First-principles data

With r²SCAN, we obtain for BeGeAsP (Cc) a D_calc of 4.19 g cm⁻³, a signed distance to the hull of all other phases (positive above) of 3 meV/atom and an E_coh of 3.77 eV/atom. With r²SCAN, we obtain for YNiGe (Pnma) a D_calc of 6.91 g cm⁻³, a signed distance to the hull of all other phases (positive above) of -35 meV/atom, an E_coh of 5.05 eV/atom and a density of states at the Fermi level of 0.54 per eV per atom.